First-principles data

| Compound | System | Functional | Remark | Si 2p CLS vs. mean BE inside the Si [eV] |
|---|---|---|---|---|
| (001) silicon with a nitrided SiO₂ dielectric | Si atom (bonded to 3 O at 1.62 to 1.65 Å and 1 N at 1.74 Å; 4.4 Å into the amorphous SiO2 from the interface) in a stack | r2SCAN ΔSCF on HSE06 geometries | atoms' shifts narrowly missed their lab check; one small model of the interface; the frozen core made Si's shifts 12% too large in test molecules; includes this model's interface dipole | 4.18 |